Calculated properties

DFT-PBEsol run on NbWGe2Si2 (010) (space group Amm2), 4.7 Å film finished: electronic density of states near the Fermi level (within about 0.2 eV) = 0.956 states/eV per atom
DFT-PBE run on SnGeN2 (010) (space group Ima2), 11.7 Å film finished: mean distance to the closest neighbouring atom = 1.941 Å, slab thickness between the outermost nuclei = 9.852 Å, shortest interatomic contact = 1.747 Å
DFT-r2SCAN run on hafnium titanate (001) (space group P2/c), 7.6 Å film (remark: doubtful: it includes the strain energy of another functional's geometry) finished: surface energy σ = 1.25 J/m²
DFT-r2SCAN run on CuNiCo4S8 (space group F-43m) finished: electronic density of states near the Fermi level (within about 0.4 eV) = 0.499 states/eV per atom, ΔH_mix relative to CuCo2S4 (Fd-3m) and NiCo2S4 (Fd-3m) = 4.215 meV atom⁻¹
PW91 run on BaTe, (110) film, about 10 Å thick, with Ca for the outermost Ba finished: E_vac − E_CBM = 3.08 eV
GLLB-SC run on MgZnCl4 (space group P2/m) finished: calculated minimum direct energy gap = 7.009 eV
MACE-MPA-0 (machine-learned potential) run on Sn3Ge3N8 (space group P-6), S_N (next to 3 Sn), 1 in 16 finished: energy of substitution = 0.07 eV
DFT-HSE06 run on Sc4InN5 (space group R-3m) finished: calculated largest E_g near the Fermi energy = 1.476 eV, calculated gap between the highest occupied and lowest unoccupied levels = 1.476 eV
DFT (LDA) run on GaAlP2 (space group P-4m2), Si_Ga, 1 in 8 (remark: doubtful: it includes the strain energy of another functional's geometry) finished: energy of substitution = 1.18 eV
CHGNet 0.3.0 (machine-learned potential) run on TaNb2VO8 (space group P-1) finished: Voigt–Reuss–Hill shear modulus = 43.07 GPa, modulus of elasticity (Hill average) = 118.2 GPa, highest zone-center phonon frequency of the computed cell = 629.6 1/cm, ν_H = 0.372, polycrystalline longitudinal sound velocity = 5.840 km/s, polycrystalline shear wave velocity = 2.633 km/s
DFT-PBEsol run on CrTiN2 (space group R-3m), Ta_Ti, 1 in 7 finished: energy of substitution = 1.51 eV
DFT-r2SCAN run on Mg2GeSiN4 (space group I-4), neutral Si vacancy, 40-atom cell, from the pure elements finished: ΔE_f = 11.28 eV